Task: estimate the optB86b-vdW on r²SCAN geometries result for Hf diffusion by exchange with a vacancy in Ti2CN [I4_1/amd] (alloy with ordered site occupancy, diffusing atom at a Ti lattice site, forming a pair with a missing Ti atom) (remark: not checked against measurements; activation energies built on it missed their lab check).
Answer: activation energy for migration in the [100] direction 4.67 eV, upper bound on the migration barrier for three-dimensional diffusion 5.22 eV and maximum saddle-point energy of the dopant-moving jumps, with the lowest dopant–vacancy pair as zero 4.40 eV